{"compound": "a-Ga₂O₃", "system": "Ga atom (bonded to 4 O at 1.79 to 1.92 Å), quenched sample no. 7, free of defects", "method": "r2SCAN with semicore states", "remark": "such values missed their lab check; a learned potential made the glass", "quadrupole interaction constant C_Q of the ⁷¹Ga nucleus [MHz]": -20.9}
{"compound": "alpha-Al₂O₃", "space_group": "R3̄c", "system": "Ge–La complex (Ge_{Al}–La_{Al}), charge +2, spin 1/2, about C1 symmetry, nucleus: Al with 6 O at 1.78 to 2.24 Å, 2.24 Å from the atom with the most spin", "method": "DD-PBE0 on HSE06 geometries", "²⁷Al C_Q [MHz]": -8.34, "Voronoi spin population of the atom [electrons]": -0.007}
{"compound": "product complex of the gas-phase ligand exchange Pt(CH3)2(cod) + AlI3 → Pt(CH3)(cod)I + Al(CH3)I2", "system": "singlet; cod: 1,5-cyclooctadiene", "method": "r2SCAN-D4//ωB97X-D3(BJ)", "remark": "not checked against measurements", "enthalpy change from the free reactants at 298 K [kJ/mol]": -94.7}
{"compound": "bixbyite In2O3", "space_group": "Ia-3", "system": "Ti on In's site next to interstitial O, charge -1, on the In site with 6 O at 2.13 to 2.23 Å, atom: Ti with 7 O at 1.81 to 2.61 Å, part of the defect", "method": "PBEsol ΔSCF on r2SCAN geometries", "remark": "such values missed their lab check, which had only other elements", "Ti 2p core-level binding energy shift relative to substitutional Ti on the In site in charge state +1 [eV]": -1.08}
{"compound": "bare Ir(111)", "system": "ordered monolayer of the thiol C2H6S (R-SH → RS* + ½ H2, R = ethyl), 3.93 molecules per nm², 1 per cell", "method": "optB88-vdW on rev-vdW-DF2 geometries", "remark": "not checked against measurements; a thicker slab probably binds a little more strongly", "energy change per molecule on reaction of the gas with the uncoated surface (negative if energy is released) [eV]": -1.81}
{"compound": "MoN", "space_group": "Pnma", "system": "vacancy-mediated migration of Na, on the Mo site, paired with a V_Mo, axes b < c < a", "method": "PBEsol on r2SCAN geometries", "remark": "not checked against measurements; the perfect host can distort, which makes this less sure; a structure wasn't relaxed in its final electronic state; activation energies built on it missed their lab check", "migration energy along [010] [eV]": 2.94, "upper estimate of the hopping barrier for two-dimensional migration within the (100) plane [eV]": 3.27, "upper bound on the 3D migration barrier [eV]": 3.64, "highest saddle-point energy for solute jumps, relative to the most stable solute–vacancy pair [eV]": 1.27}
{"compound": "tin-oxo resist model compound Sn(CH₃)(OH)₂-OSn(OH)₂CH₃ undergoing Sn–O cleavage by HBr in aqueous medium", "system": "3 additional explicit water molecules, 1 M preassociated etchant, incoming ligand binds to the metal first", "method": "ωB97M-V/C-PCM//B3LYP-D4", "remark": "this method missed its lab check; includes the metal's uptake of water; the metal may hold too few waters; forms with a further bridge, which can be much lower, were left out", "reactant-complex free energy at 25 °C, referenced to the free reactants [kJ/mol]": -59.0, "Gibbs free energy change at 25 °C from the separated reactants to transition state 1 (Sn-Br bond-forming step) [kJ/mol]": -52.6, "ΔG‡(TS2) with respect to the separated reactants for Sn–O bond scission at 25 °C [kJ/mol]": -52.2, "product-complex free energy at 25 °C, referenced to the free reactants [kJ/mol]": -62.2}
{"compound": "Si at a Ru site of the [1̄11] Σ7 (321) symmetric tilt grain boundary in RuAl with the CsCl structure", "system": "solute on the Ru site 1.5 Å away from the interface plane, boundary area of 1.00 nm² per solute atom", "method": "r²SCAN", "remark": "not checked against measurements; the solute relaxes over 1 Å off that site", "energy of the segregated solute minus that of the solute on a substitutional site in bulk RuAl [eV]": -0.39}
{"compound": "Ge", "space_group": "Fd3̄m", "system": "ordered Al-for-Ge substitution (1 per 16 Ge sites), cell formula Ge₁₅Al, SG F4̄3m, charge 0, tensile axis [111], other σ_ij = 0", "method": "r²SCAN", "transverse strain ε_⊥ orthogonal to [11̄0] and the load under an applied tensile strain of 1% [%]": -0.2, "transverse strain ε_⊥ orthogonal to [11̄0] and the load under an applied tensile strain of 2.5% [%]": -0.5, "transverse strain ε_⊥ orthogonal to [11̄0] and the load under an applied tensile strain of 5% [%]": -0.9, "transverse strain ε_⊥ orthogonal to [11̄0] and the load under an applied tensile strain of 7.5% [%]": -1.2, "transverse strain ε_⊥ orthogonal to [11̄0] and the load under an applied tensile strain of 10% [%]": -1.4, "transverse strain ε_⊥ orthogonal to [11̄0] and the load under an applied tensile strain of 12.5% [%]": -1.7}
{"compound": "monoclinic ZrO₂(1̄11) with a bridging hydroxyl coverage of 4.5 OH/nm²", "system": "reaction O-H* + ZrBr4 → O-ZrBr3* + HBr (first ligand exchange), slab model with a 1.33 nm² lateral cell", "method": "RPBE//r2SCAN+rVV10", "remark": "not checked against measurements", "pre-reaction adsorption energy, negative when bound [eV]": -0.73, "reaction energy ΔE, separated reactants → separated products [eV]": -0.21, "reaction energy excluding product desorption (separated reactants to adsorbed products) [eV]": -0.31, "desorption energy of the gaseous product [eV]": 0.09}
{"compound": "wurtzite GaN", "space_group": "P6₃mc", "system": "In–vacancy complex (In_{Ga}–V_{N}), charge 0, spin 1/2, about Cs symmetry, nucleus: N with 4 Ga at 1.93 to 1.96 Å, 3.85 Å from the atom with the most spin, mean of 2 alike", "method": "PBEsol on HSE06 geometries", "¹⁴N Fermi contact hyperfine constant [MHz]": 14.7, "¹⁴N anisotropic hyperfine constant b (A∥ = a + 2b) [MHz]": 0.86, "¹⁴N nuclear quadrupole coupling constant [MHz]": 0.42, "Voronoi spin population of the atom [electrons]": 0.023}
{"compound": "the reactant complex of the gas-phase oxidative addition Rh(EtCp)(CO) + HF → RhH(EtCp)F(CO)", "system": "singlet", "method": "ωB97M-V//ωB97X-D3(BJ)", "remark": "not checked against measurements", "enthalpy change from the free reactants at 298 K [kJ/mol]": -32.5}
{"compound": "B1 MgO", "system": "N–N complex (N_{O}–N_{O}), charge +2, spin 1, about D2h symmetry, nucleus: O with 6 Mg at 2.06 to 2.17 Å, 3.41 Å from the atom with the most spin, mean of 8 alike", "method": "DD-PBE0 on HSE06 geometries", "¹⁷O Fermi contact term [MHz]": -0.34, "axial component of the ¹⁷O hyperfine tensor, (A∥ − A_iso)/2 [MHz]": -0.40, "¹⁷O quadrupolar coupling constant C_Q [MHz]": -0.81, "Voronoi spin population of the atom [electrons]": 0.003}
{"compound": "Sb on Ti's site in amorphous TiSi", "system": "mean over sites", "method": "PBEsol on r2SCAN geometries", "remark": "not checked against measurements; a learned potential made the glass", "E_f of the substitutional defect relative to bulk Sb and bulk Ti [eV]": 1.95}
{"compound": "surface reaction MoO₂Br₂* → MoO₂Br* + Br* on silicon-terminated Mo₃Si(110) precovered with 7.4 CH₃/nm²", "system": "slab area 1.35 × 10⁻¹⁴ cm² per cell", "method": "harmonic transition-state theory on optB88-vdW//rev-vdW-DF2", "remark": "the same calculation in rev-vdW-DF2 missed its lab check on clean surfaces' barriers; the surface itself rearranges; the layer rearranges into a higher form than its reference, and a lower one may exist; the layer has a lower arrangement that the search missed; may be too fast, as any rise to the separated fragments isn't counted", "log10(k_f/s⁻¹) at 200 °C": 6.9, "log10(k_f/s⁻¹) at 300 °C": 7.8, "log10(k_f/s⁻¹) at 400 °C": 8.5}
{"compound": "one Pt adatom on free-standing monolayer 1H-MoS₂ with two S vacancies, one per face at the closest possible separation, under 4% biaxial tensile strain", "system": "at the site where it adsorbs", "method": "r2SCAN+rVV10", "remark": "this method missed its lab check", "vertical distance from the sheet midplane [Å]": 1.79}